1. PdTeIBr (P21/m): r2SCAN+D3(BJ) calculated density 6.392 g/cm^3, mean NN distance 2.726 Å, lattice constant a 6.856 Å, lattice parameter b 3.947 Å, c 9.112 Å, β (conventional cell) 111.7 °